Compound & Space group & Theory & Valence-band spin-splitting energy [meV] & Valence-band linear Rashba/Dresselhaus spin-splitting coefficient [eV Å] & Spin splitting of the conduction band [meV] & Spin-splitting strength α in the conduction band [eV Å] \\
\hline
AlCdF$_{6}$Na & Pnma & r2SCAN + SOC & 0.00 & 0.00 & 0.00 & 0.00 \\